Calculated properties

formula, symmetry, system, theory, remark, result
wurtzite aluminum nitride, P6₃mc, "complex of an oxygen atom occupying a nitrogen lattice site and a hydrogen interstitial defect, charge +1, spin 1/2, about Cs symmetry, nucleus: N with 4 Al at 1.87 to 1.90 Å, 2.33 Å from the atom with the most spin, mean of 2 alike", DD-PBE0 on HSE06 geometries, this charge is never the stable one, ¹⁴N isotropic hyperfine coupling constant 8.49 MHz; nitrogen-14 anisotropic hyperfine parameter (A∥ − a)/2 3.43 MHz; ¹⁴N nuclear quadrupole coupling constant 0.21 MHz; integrated spin magnetization in the atom's Voronoi volume 0.061 electrons
hexagonal gallium(III) nitride, -, "gallium antisite on the nitrogen site, charge +3, spin 1/2, about Cs symmetry, nucleus: N with 4 Ga at 1.85 to 1.97 Å, 3.49 Å from the atom with the most spin, mean of 2 alike", DD-PBE0 on HSE06 geometries, this charge is never the stable one, ¹⁴N isotropic hyperfine coupling constant 6.36 MHz; nitrogen-14 anisotropic hyperfine parameter (A∥ − a)/2 1.55 MHz; ¹⁴N nuclear quadrupole coupling constant 0.71 MHz; integrated spin magnetization in the atom's Voronoi volume 0.031 electrons
monoclinic IGZO, P2/m, "complex of a nitrogen atom occupying an oxygen lattice site and a nitrogen atom occupying an oxygen lattice site, Ga and Zn ordered in rows, charge +3, spin 1/2, on the O site with 2 Ga and 2 Zn at a mean 1.99 Å and the O site with 1 Ga and 3 In at a mean 2.15 Å, about Cs symmetry, nucleus: N with 1 N at 1.18 Å and 1 Ga at 1.98 Å, part of the defect, 1.18 Å from the atom with the most spin", r2SCAN on HSE06 geometries, in a test radical the isotropic part was over 25% off the all-electron value, ¹⁴N isotropic hyperfine coupling constant 9.82 MHz; nitrogen-14 anisotropic hyperfine parameter (A∥ − a)/2 16.4 MHz
β-Si3N4, P63/m, "P on Si's site, charge 0, spin 1/2, about C1 symmetry, nucleus: N with 1 P at 1.69 Å and 2 Si at 1.74 to 1.75 Å, 1.69 Å from the atom with the most spin", DD-PBE0 on HSE06 geometries, this charge is never the stable one, ¹⁴N isotropic hyperfine coupling constant 23.4 MHz; nitrogen-14 anisotropic hyperfine parameter (A∥ − a)/2 2.77 MHz; ¹⁴N nuclear quadrupole coupling constant -3.22 MHz; integrated spin magnetization in the atom's Voronoi volume 0.069 electrons
sinoite (disilicon dinitride oxide), -, "complex of a phosphorus atom occupying a silicon lattice site and a hydrogen interstitial defect, charge +1, spin 1/2, about C1 symmetry, nucleus: N with 3 Si at 1.72 to 1.73 Å, 2.52 Å from the atom with the most spin", DD-PBE0 on HSE06 geometries, this charge is never the stable one, ¹⁴N isotropic hyperfine coupling constant 6.10 MHz; nitrogen-14 anisotropic hyperfine parameter (A∥ − a)/2 2.02 MHz; ¹⁴N nuclear quadrupole coupling constant -2.23 MHz; integrated spin magnetization in the atom's Voronoi volume 0.032 electrons
diamond cubic Si, Fd-3m, "N on Si's site next to interstitial O, charge 0, spin 1/2, about C1 symmetry, nucleus: N with 3 Si at 1.79 to 1.85 Å, part of the defect, 3.21 Å from the atom with the most spin", r2SCAN on HSE06 geometries, in a test radical the isotropic part was over 25% off the all-electron value, ¹⁴N isotropic hyperfine coupling constant 25.0 MHz; nitrogen-14 anisotropic hyperfine parameter (A∥ − a)/2 1.72 MHz
4H-silicon carbide, -, "complex of a nitrogen interstitial defect and an oxygen interstitial defect, 4H polytype, charge 0, spin 1/2, about Cs symmetry, nucleus: N with 1 C at 1.35 Å and 2 Si at 1.72 to 1.83 Å, part of the defect and with the most spin", PBEsol on HSE06 geometries, this charge is never the stable one, ¹⁴N isotropic hyperfine coupling constant 6.31 MHz; nitrogen-14 anisotropic hyperfine parameter (A∥ − a)/2 15.2 MHz; ¹⁴N nuclear quadrupole coupling constant -0.87 MHz; integrated spin magnetization in the atom's Voronoi volume 0.292 electrons
h-boron nitride, -, "carbon atom occupying a boron lattice site, at the measured lattice, charge 0, spin 1/2, about C3v symmetry, nucleus: N with 3 B at 1.44 to 1.45 Å, 3.24 Å from the atom with the most spin", DD-PBE0 on HSE06 geometries, -, ¹⁴N isotropic hyperfine coupling constant 0.74 MHz; nitrogen-14 anisotropic hyperfine parameter (A∥ − a)/2 0.18 MHz; ¹⁴N nuclear quadrupole coupling constant -0.11 MHz; integrated spin magnetization in the atom's Voronoi volume 0.005 electrons